transition-state theory on RPBE run on single Mo adatom on Cu(100) with 0.25 ML Ti substituted into the top layer (remark: not checked against measurements; the adatom is metastable, as it's lower once it enters or rearranges the surface; the added element's arrangement is assumed; the prefactor is assumed, and may be tenfold off) finished: adatom-surface atom exchange rate per path at 25 °C = 8.9e+10 s⁻¹, adatom-surface atom exchange rate per path at 100 °C = 2.6e+11 s⁻¹